At the DFT-HSE06 level, Cu2InAlSe4 [I-4, no. 82] (under biaxial strain of +1.5% in the (001) plane, other dimensions fixed) shows a ⟨dNN⟩ of 2.465 Å, a minimum distance from In to its nearest neighbors of 2.617 Å and a longest center-to-vertex distance in the In coordination polyhedron of 2.617 Å.

According to DFT-r2SCAN, Ti3Hf [Amm2] (on the lattice of Ti3Nb) has a ⟨dNN⟩ of 2.794 Å and an average distance from the Hf site to its 14 nearest neighbors of 3.094 Å.

According to r²SCAN+rVV10, AlGeTe3 [P-31m, no. 162] (at the lattice parameters of AlSiTe3) has a ⟨dNN⟩ of 2.579 Å and an average distance from the Ge site to its 4 nearest neighbors of 2.518 Å.

According to DFT-PBEsol, TlSbF6 (thallium hexafluoroantimonate) [C2/m, no. 12] (under biaxial strain of +1% in the (001) plane, other dimensions fixed) has a ⟨dNN⟩ of 2.023 Å, a minimum distance from Sb to its nearest neighbors of 1.906 Å and a longest center-to-vertex distance in the Sb coordination polyhedron of 1.911 Å.

At the DFT-r2SCAN level, NbO [Pm-3m] (+1% uniaxial strain along [111], other dimensions held) shows a ⟨dNN⟩ of 2.116 Å, a minimum distance from O to its nearest neighbors of 2.116 Å and a longest center-to-vertex distance in the O coordination polyhedron of 2.116 Å.

At the DFT-PBEsol level, PtPbF6 [R-3, no. 148] (at the lattice parameters of NiPbF6) shows a ⟨dNN⟩ of 1.993 Å and an average distance from the Pt site to its 6 nearest neighbors of 1.930 Å.

According to DFT-PBEsol, SrScGa [P4/nmm, no. 129] (at the lattice parameters of SrScSn) has a ⟨dNN⟩ of 3.098 Å and an average distance from the Ga site to its 4 nearest neighbors of 2.861 Å.

At the DFT-r2SCAN level, SrHfO3 (strontium hafnate) [Cmcm, no. 63] (under biaxial strain of +3% in the (001) plane, other dimensions fixed) shows a ⟨dNN⟩ of 2.197 Å, a minimum distance from Sr to its nearest neighbors of 2.504 Å and a longest center-to-vertex distance in the Sr coordination polyhedron of 2.778 Å.